formula & case & theory & remark & isotropic principal value of the elastic dipole (positive if it expands the crystal) (charge 0) [eV] \\
\hline
zinc-blende SiC & Cr dopant on a Si site (Cr_Si), minimum-energy configuration at every charge state & DD-r²SCAN & not checked against measurements & 4.3 \\
Si-I & Ag on a lattice site (Ag_Si), minimum-energy configuration at every charge state & DFT (r2SCAN) & the spin is unsure & 3.0 \\